Computed values

Compound & System & Functional & Remark & Result \\
\hline
(Zn, Si) co-doped layered hexagonal AlN with 25% Zn and 25% Si on the cation sites, layers held flat & zero stress, one Al24Zn12Si12N48 special quasirandom structure (SQS) & PBEsol & the same calculation in HSE06 missed its lab check & theoretical E_gap (counting any defect levels) 1.53 eV \\
Pca2_1 Hf0.5Zr0.5O2:(Gd,Ce) with 6.25% Gd and 3.12% Ce on the cation sublattice and 1.56% charge-compensating V_O on the O sublattice & no applied stress, one quasirandom Zr15Hf14Gd2CeO63 supercell, lowest-energy route found for polarity inversion of 32 f.u., path unconstrained & HSE06 on r2SCAN+rVV10 geometries & 4f levels left out & theoretical E_gap (at the transition state) 3.64 eV \\